wurtzite AlN containing 8.33 at.% gadolinium relative to total cations, (0001)-oriented film at +1% biaxial strain, single Al44Gd4N48 special quasirandom structure, monodomain by DFT (PBEsol) (remark: the same calculation in r2SCAN+rVV10 missed its lab check) → effective piezoelectric coefficient d33,f of a clamped film along the film normal 6.78 pm/V
polar orthorhombic (Pca21) ZrO2 with In on 6.25% of the cation sites and compensating vacancies on 1.56% of the O sites, (111) film at -2% biaxial strain, one quasi-random Zr30In2O63 cell, single domain, axis 1 the long one and 3 along the polarization as counted from fluorite by DFT (r2SCAN) (remark: not checked against measurements) → effective piezoelectric coefficient d33,f of a clamped film along the film normal -4.10 pm/V
wurtzite GaN containing 8.33 at.% indium relative to total cations, (0001)-oriented film at +3% biaxial strain, single Ga44In4N48 special quasirandom structure, monodomain by DFT (PBEsol) (remark: the same calculation in r2SCAN+rVV10 missed its lab check) → effective piezoelectric coefficient d33,f of a clamped film along the film normal 3.82 pm/V
wurtzite AlN co-doped with Mg (8.33% of cation sites) and Zr (8.33% of cation sites), (0001)-oriented film at -1% biaxial strain, single Al40Mg4Zr4N48 special quasirandom structure, monodomain by DFT (r2SCAN) (remark: the same calculation in r2SCAN+rVV10 missed its lab check) → effective piezoelectric coefficient d33,f of a clamped film along the film normal 4.95 pm/V
wurtzite GaN co-doped with Mg (8.33% of cation sites) and Hf (8.33% of cation sites), (0001)-oriented film at -2% biaxial strain, single Ga40Mg4Hf4N48 special quasirandom structure, monodomain by DFT (LDA) (remark: the same calculation in r2SCAN+rVV10 missed its lab check) → effective piezoelectric coefficient d33,f of a clamped film along the film normal 2.54 pm/V
vacancy-compensated Y-doped Pca2₁ HfO2, Y on 6.25% of cation sites and vacancies on 1.56% of O sites, coherently strained (111) film, -3% biaxial, disorder represented by one Hf30Y2O63 quasirandom cell, single ferroelectric domain, 1-axis long, 3-axis parallel to the fluorite-referenced polarization by r²SCAN+rVV10 (remark: not checked against measurements) → effective piezoelectric coefficient d33,f of a clamped film along the film normal -3.76 pm/V
wurtzite GaN containing 41.7 at.% scandium relative to total cations, (0001)-oriented film at +1% biaxial strain, single Ga28Sc20N48 special quasirandom structure, monodomain by DFT (r2SCAN) (remark: the same calculation in r2SCAN+rVV10 missed its lab check) → effective piezoelectric coefficient d33,f of a clamped film along the film normal 12.70 pm/V
wurtzite AlN containing 8.33 at.% yttrium relative to total cations, (0001)-oriented film at -3% biaxial strain, single Al44Y4N48 special quasirandom structure, monodomain by DFT (r2SCAN) (remark: the same calculation in r2SCAN+rVV10 missed its lab check) → effective piezoelectric coefficient d33,f of a clamped film along the film normal 2.74 pm/V